Computed values

## rock-salt BaTe (Fm3̄m)
HSE06 results
calculated band gap: 2.3 eV

## Br₆CaCd₂ (P3̄1m)
r²SCAN+rVV10 results
calculated band gap: 3.7 eV

## LiNaO₂ (P6₃/mmc)
r²SCAN+rVV10 results
calculated band gap: 2.2 eV

## KYSi (P4/nmm)
HSE06 results
calculated band gap: 1.1 eV

## Sb₅Sn₄Y (R3̄m)
r2SCAN results
calculated band gap: 0.0 eV

## CsI₃Pb (P6₃/mmc)
HSE06 results
calculated band gap: 2.4 eV

## HgS₄SiSr (Ama2)
r2SCAN results
calculated band gap: 2.3 eV

## Na2SnO2 (Pbcn)
HSE06 results
calculated band gap: 2.8 eV

## Na2SrZnSb2 (Pmc21)
HSE06 results
calculated band gap: 0.6 eV

## Ge₃Li₂NaNi (Cmcm)
r²SCAN+rVV10 results
calculated band gap: 0.0 eV

## RbBrClF (P4mm)
HSE06 results
calculated band gap: 3.3 eV

## CsCuO (Cmcm)
DD-r²SCANH with spin-orbit coupling results
calculated band gap: 3.0 eV

## Zr5F16 (P4/nnc)
HSE06 results
calculated band gap: 1.9 eV

## As₈Ge₅Zn₃ (P4̄)
r2SCAN results
calculated band gap: 0.0 eV

## LiRbSn₂Te₃ (R3m)
HSE06 results
calculated band gap: 1.4 eV

## Ba₂Na₂O₂S₄U (P1̄)
HSE06 results
calculated band gap: 2.6 eV